| formula | symmetry | system | theory | remark | result |
|---|---|---|---|---|---|
| polar orthorhombic hafnia | Pca2$_1$, orthorhombic | substitutional Si on the Hf site next to an O monovacancy, charge -1, spin 1/2, on the O site with 3 Hf at a mean 2.10 Å, about C1 symmetry, nucleus: O with 1 Si at 1.75 Å and 2 Hf at 2.08 to 2.24 Å, 1.75 Å from the atom with the most spin | HSE06 | the electron may be partly the host's own | ¹⁷O HFC principal value A$_{ii}$ (lowest in magnitude) -10.3 MHz; ¹⁷O HFC principal value A$_{ii}$ (second largest in magnitude) -11.5 MHz; ¹⁷O principal hyperfine coupling constant (largest in magnitude) -27.6 MHz; A$_{iso}$^core(¹⁷O) 3.46 MHz |
| silica (SiO$_2$) | P4$_1$2$_1$2, tetragonal | α-cristobalite, shear on (010) along [100], other stresses relaxed | r2SCAN | past the peak, where the crystal may have given way; past the first instability in r2SCAN | relative volume change at 56.9% shear strain -17.7 % |